Relaxed structures from a DFT study of C on B's site next to a vacancy of N in BN (P63/mmc); at the measured lattice

They can include metastable forms, forms that only their symmetry keeps from distorting, and reference structures, such as a clean host or a free molecule. Many lattices were held, and may come from another functional. Learned potentials proposed many of the starting structures, and made any amorphous part.

A supercell with the defect (47 B, 1 C and 47 N atoms), relaxed in r2SCAN:
95
Lattice="7.512 0 6.661 -7.512 0 6.661 0 -8.6741 -6.661" pbc="T T T"
N -1.198 -7.981 -4.977
B 0.046 -7.245 -4.986
B -3.772 -7.939 -1.667
B -1.267 -7.94 -1.673
B 1.237 -7.941 -1.681
B 3.742 -7.939 -1.657
N -2.519 -7.217 -1.67
N -0.014 -7.218 -1.691
N 2.49 -7.217 -1.67
B -2.519 -5.772 -1.667
B -0.014 -5.773 -1.675
B 2.489 -5.772 -1.662
N -1.266 -5.049 -1.666
N 1.239 -5.048 -1.687
N -0.015 -2.88 -1.675
B 0.181 -7.029 1.507
B 1.218 -5.281 1.493
N -1.141 -7.805 1.563
N 2.556 -5.818 1.642
N 1.215 -3.763 1.568
N 3.779 -3.622 1.631
B 2.491 -2.966 1.606
N 2.525 -1.491 1.632
N -6.218 -7.979 1.664
N 3.826 -7.974 1.68
N -3.698 -7.931 1.669
N 1.318 -7.922 1.662
B 2.592 -7.253 1.663
B -4.969 -7.234 1.667
B -2.433 -7.176 1.701
B 5.07 -7.244 1.685
N -4.989 -5.78 1.655
N 5.05 -5.793 1.686
B -6.243 -5.053 1.661
B 3.794 -5.07 1.661
B -3.762 -5.029 1.696
N -3.77 -3.599 1.699
B 0.008 -2.986 1.71
B -2.517 -2.907 1.703
N -2.471 -1.472 1.676
N 0.026 -1.518 1.687
B -1.209 -0.761 1.689
B 1.279 -0.767 1.656
N -2.48 -5.707 1.829
N -1.29 -3.685 1.829
C -1.312 -5.033 2.157
B -1.266 -7.938 5.018
B 1.234 -7.938 4.999
N -2.518 -7.216 5.032
N -0.015 -7.215 5.023
N 2.489 -7.217 4.996
B -0.021 -5.769 5.045
B 2.486 -5.771 5.001
N -3.771 -5.048 5.035
N 1.236 -5.049 5.022
N 3.741 -5.049 4.998
B -6.276 -3.604 4.988
B -3.772 -3.603 5.029
B 1.235 -3.606 5.016
B 3.74 -3.604 4.994
B 6.245 -3.604 4.991
N -5.023 -2.88 5
N -2.52 -2.88 5.041
N -0.015 -2.881 5.031
N 2.489 -2.881 4.996
N 4.993 -2.881 4.994
B -5.025 -1.434 4.997
B -2.52 -1.435 5.013
B -0.015 -1.436 5.004
B 2.489 -1.435 4.991
B 4.993 -1.434 4.994
N -3.771 -0.711 4.998
N -1.267 -0.712 4.999
N 1.238 -0.712 4.987
N 3.742 -0.712 4.993
N 6.245 -0.711 4.996
B -2.518 -5.77 5.074
N -1.27 -5.046 5.138
B -1.268 -3.606 5.075
N 0.029 -5.789 8.334
B -1.22 -5.056 8.333
N -1.232 -3.599 8.321
N 1.257 -3.599 8.324
B -2.478 -2.864 8.301
B 0.012 -2.861 8.313
B 2.499 -2.87 8.335
N -2.453 -1.399 8.287
N 0.027 -1.403 8.293
N 2.527 -1.431 8.328
B -3.725 -0.721 8.298
B 1.282 -0.69 8.322
B 3.796 -0.738 8.334
B -1.191 -0.625 8.264
B -0.016 -1.434 11.652
N 1.237 -0.711 11.652

A supercell with the defect (47 B, 1 C and 47 N atoms), relaxed in HSE06:
95
Lattice="7.512 0 6.661 -7.512 0 6.661 0 -8.6741 -6.661" pbc="T T T"
N -1.197 -7.982 -4.979
B 0.047 -7.245 -4.987
B -3.772 -7.94 -1.665
B -1.267 -7.941 -1.667
B 1.237 -7.941 -1.674
B 3.742 -7.941 -1.657
N -2.518 -7.218 -1.666
N -0.014 -7.219 -1.68
N 2.49 -7.218 -1.666
B -2.518 -5.773 -1.665
B -0.014 -5.773 -1.666
B 2.489 -5.773 -1.656
N -1.266 -5.05 -1.662
N 1.238 -5.049 -1.675
B 1.236 -3.605 -1.665
N -0.015 -2.881 -1.668
B 0.191 -7.028 1.516
B 1.224 -5.287 1.501
N -1.137 -7.801 1.573
N 2.563 -5.818 1.637
N 1.216 -3.767 1.577
N 3.78 -3.62 1.634
B 2.49 -2.967 1.612
N 2.525 -1.492 1.637
N -6.218 -7.98 1.666
N 3.828 -7.973 1.676
N -3.697 -7.929 1.67
N 1.322 -7.924 1.658
B 2.595 -7.253 1.657
B -4.969 -7.233 1.668
B -2.431 -7.171 1.702
B 5.072 -7.244 1.681
N -4.993 -5.78 1.655
N 5.053 -5.792 1.681
B -6.245 -5.052 1.66
B 3.798 -5.069 1.658
B -3.769 -5.027 1.692
N -3.774 -3.597 1.693
B 0.006 -2.989 1.71
B -2.522 -2.903 1.698
N -2.473 -1.469 1.673
N 0.026 -1.521 1.686
B -1.209 -0.762 1.686
B 1.279 -0.768 1.659
N -2.488 -5.7 1.819
N -1.299 -3.681 1.819
C -1.325 -5.026 2.131
B -1.266 -7.939 5.014
B 1.235 -7.939 4.998
N -2.518 -7.218 5.027
N -0.015 -7.217 5.018
N 2.489 -7.218 4.996
B -0.02 -5.77 5.035
B 2.486 -5.772 4.999
N 1.236 -5.05 5.016
N -3.771 -5.049 5.033
N 3.741 -5.05 4.998
B -3.772 -3.604 5.029
B 1.236 -3.606 5.012
B 3.74 -3.605 4.994
B 6.245 -3.605 4.995
N -5.023 -2.881 5.005
N -2.519 -2.881 5.038
N -0.015 -2.882 5.027
N 2.489 -2.882 4.995
N 4.994 -2.882 4.996
B -5.024 -1.435 5
B -2.52 -1.436 5.014
B -0.015 -1.437 5.005
B 2.489 -1.436 4.992
B 4.993 -1.435 4.995
N -3.771 -0.712 5.001
N -1.267 -0.713 5.003
N 1.238 -0.713 4.991
N 3.742 -0.713 4.994
N 6.245 -0.712 4.997
B -2.518 -5.771 5.065
N -1.27 -5.048 5.119
B -1.268 -3.606 5.066
N 0.029 -5.789 8.332
B -1.219 -5.055 8.33
N -1.233 -3.597 8.32
N 1.254 -3.598 8.323
B -2.478 -2.861 8.303
B 0.01 -2.859 8.313
B 2.497 -2.869 8.332
N -2.452 -1.396 8.293
N 0.027 -1.401 8.297
N 2.527 -1.43 8.327
B -3.724 -0.719 8.303
B 1.283 -0.691 8.321
B 3.796 -0.736 8.331
B -1.19 -0.621 8.271
B -0.016 -1.435 11.655
N 1.237 -0.712 11.655

A supercell with the defect (47 B, 1 C and 47 N atoms), relaxed in PBEsol:
95
Lattice="7.512 0 6.661 -7.512 0 6.661 0 -8.6741 -6.661" pbc="T T T"
N -1.196 -7.98 -4.969
B 0.049 -7.243 -4.983
B -3.775 -7.94 -1.669
B -1.27 -7.941 -1.672
B 1.234 -7.942 -1.676
B 3.738 -7.941 -1.653
N -2.521 -7.218 -1.671
N -0.017 -7.22 -1.687
N 2.487 -7.219 -1.664
B -2.521 -5.773 -1.669
B -0.017 -5.774 -1.668
B 2.486 -5.773 -1.657
N -1.269 -5.05 -1.663
N 1.236 -5.049 -1.683
B 1.233 -3.605 -1.671
N -0.018 -2.881 -1.676
N -1.139 -7.802 1.534
B 0.172 -7.01 1.493
B 1.206 -5.279 1.469
N 1.217 -3.763 1.54
N 2.55 -5.814 1.642
N 3.781 -3.619 1.612
B 2.491 -2.966 1.581
N 2.527 -1.492 1.614
B 1.282 -0.765 1.65
N -6.215 -7.979 1.663
N 3.826 -7.972 1.693
N -3.696 -7.932 1.66
N 1.311 -7.911 1.677
B -4.966 -7.234 1.667
B -2.431 -7.18 1.69
B 2.589 -7.249 1.674
B 5.071 -7.242 1.692
N -4.982 -5.78 1.663
N 5.05 -5.791 1.684
B -6.237 -5.051 1.665
B 3.791 -5.068 1.655
B -3.752 -5.032 1.712
N -3.762 -3.6 1.724
B 0.015 -2.984 1.705
B -2.505 -2.912 1.727
N -2.466 -1.474 1.698
N 0.03 -1.518 1.689
B -1.205 -0.76 1.701
N -2.464 -5.712 1.841
N -1.274 -3.695 1.846
C -1.291 -5.046 2.152
B -1.269 -7.939 5.02
B 1.232 -7.939 4.998
N -2.521 -7.217 5.035
N -0.018 -7.217 5.022
N 2.486 -7.218 4.995
B -0.023 -5.77 5.04
B 2.483 -5.772 5
N 1.233 -5.05 5.021
N -3.774 -5.049 5.039
N 3.739 -5.05 4.997
B -3.775 -3.604 5.032
B 1.233 -3.606 5.018
B 3.737 -3.605 4.995
B 6.242 -3.605 4.991
N -5.026 -2.881 5.002
N -2.522 -2.881 5.044
N -0.018 -2.882 5.033
N 2.486 -2.882 4.999
N 4.991 -2.881 4.994
B -5.027 -1.435 4.997
B -2.523 -1.436 5.014
B -0.018 -1.437 5.007
B 2.486 -1.436 4.994
B 4.99 -1.435 4.995
N -3.774 -0.712 4.998
N -1.269 -0.713 5.001
N 1.235 -0.713 4.99
N 3.739 -0.713 4.996
N 6.243 -0.712 4.998
B -2.521 -5.771 5.074
N -1.273 -5.048 5.129
B -1.271 -3.606 5.075
B -1.189 -0.621 8.242
N 0.033 -5.788 8.333
B -1.218 -5.054 8.328
N -1.229 -3.597 8.309
N 1.261 -3.598 8.329
B -2.476 -2.861 8.282
B 0.015 -2.858 8.307
N -2.45 -1.396 8.265
N 0.029 -1.4 8.284
N 2.528 -1.427 8.343
B -3.724 -0.721 8.28
B 1.282 -0.682 8.331
B 2.505 -2.868 8.351
B 3.8 -0.738 8.353
B -0.019 -1.435 11.651
N 1.234 -0.712 11.652

A supercell with the defect (47 B, 1 C and 47 N atoms), relaxed in RPBE:
95
Lattice="7.512 0 6.661 -7.512 0 6.661 0 -8.6741 -6.661" pbc="T T T"
N -1.199 -7.98 -4.971
B 0.047 -7.243 -4.984
B -3.772 -7.941 -1.669
B -1.267 -7.942 -1.67
B 1.237 -7.942 -1.68
B 3.741 -7.941 -1.658
N -2.519 -7.218 -1.665
N -0.014 -7.22 -1.686
N 2.49 -7.219 -1.669
B -2.519 -5.773 -1.659
B -0.014 -5.774 -1.663
B 2.488 -5.773 -1.658
N 1.238 -5.05 -1.682
B 1.236 -3.605 -1.671
N -0.015 -2.881 -1.674
N -1.266 -5.05 -1.649
N -1.139 -7.797 1.537
B 0.176 -7.002 1.498
B 1.198 -5.288 1.478
N 1.213 -3.767 1.542
N 3.778 -3.619 1.628
B 2.487 -2.969 1.59
N 2.524 -1.493 1.619
B 1.279 -0.766 1.648
N -6.217 -7.979 1.66
N 3.824 -7.972 1.693
N -3.698 -7.931 1.662
N 1.309 -7.911 1.683
B -4.968 -7.234 1.663
B -2.432 -7.178 1.691
B 2.587 -7.249 1.681
B 5.069 -7.242 1.696
N -4.985 -5.78 1.655
N 2.547 -5.814 1.656
N 5.047 -5.79 1.698
B -6.241 -5.051 1.663
B 3.788 -5.068 1.67
B -3.755 -5.031 1.703
N -3.765 -3.599 1.708
B 0.012 -2.986 1.701
B -2.509 -2.911 1.713
N -2.469 -1.474 1.682
N 0.028 -1.518 1.682
B -1.208 -0.76 1.692
N -2.469 -5.711 1.838
N -1.279 -3.693 1.837
C -1.29 -5.047 2.156
B -1.267 -7.94 5.014
B 1.234 -7.939 4.99
N -2.519 -7.218 5.034
N -0.016 -7.217 5.015
N 2.489 -7.218 4.991
B -0.021 -5.77 5.038
B 2.486 -5.773 4.997
N 1.235 -5.05 5.014
N 3.741 -5.05 5.002
N -3.771 -5.05 5.04
B -3.773 -3.604 5.032
B 1.235 -3.607 5.012
B 3.74 -3.605 4.995
B 6.245 -3.606 4.998
N -5.024 -2.881 4.998
N -2.52 -2.881 5.044
N -0.015 -2.882 5.029
N 2.489 -2.882 4.991
N 4.993 -2.882 4.997
B -5.025 -1.435 4.992
B -2.52 -1.436 5.012
B -0.016 -1.437 5.001
B 2.488 -1.437 4.986
B 4.993 -1.436 4.992
N -3.771 -0.713 4.995
N -1.267 -0.713 4.998
N 1.237 -0.714 4.982
N 3.741 -0.713 4.989
N 6.245 -0.712 4.992
B -2.519 -5.772 5.077
N -1.27 -5.048 5.138
B -1.268 -3.607 5.077
N 0.03 -5.787 8.337
B -1.221 -5.053 8.339
N -1.232 -3.596 8.324
N 1.258 -3.597 8.327
B -2.479 -2.86 8.298
B 0.012 -2.857 8.314
B 2.501 -2.867 8.341
N -2.452 -1.395 8.277
N 0.026 -1.399 8.291
N 2.526 -1.426 8.336
B -3.727 -0.721 8.287
B 1.279 -0.681 8.332
B 3.797 -0.737 8.344
B -1.191 -0.617 8.25
B -0.016 -1.435 11.647
N 1.236 -0.712 11.645
